{"compound": "stannite Cu2CdSiTe4", "space_group": "I-42m", "system": "+0.5% biaxial strain in the (001) plane", "method": "optB88-vdW", "calculated energy gap [eV]": 0.35}
{"compound": "Al4CdAs4S", "space_group": "R3m", "system": "(10-10) in-plane biaxial strain of +1%", "method": "r²SCAN0", "calculated energy gap [eV]": 3.00}
{"compound": "InGaBi2", "space_group": "I-42d", "method": "GAM", "calculated energy gap [eV]": 0.00}
{"compound": "ZrTl2Br6", "space_group": "C2/m", "method": "GLLB-SC", "calculated energy gap [eV]": 4.55}
{"compound": "InSc2N3", "space_group": "C2/m", "method": "HSE06 hybrid DFT", "calculated energy gap [eV]": 1.93}
{"compound": "AlAuRh2", "space_group": "P4/mmm", "method": "MS2", "calculated energy gap [eV]": 0.00}
{"compound": "ZrSnTi2Te8", "space_group": "C2/m", "method": "HSE06+D3(BJ)", "calculated energy gap [eV]": 0.00}
{"compound": "Zr3S2Se4", "space_group": "P-3m1", "method": "optB88-vdW", "calculated energy gap [eV]": 0.37}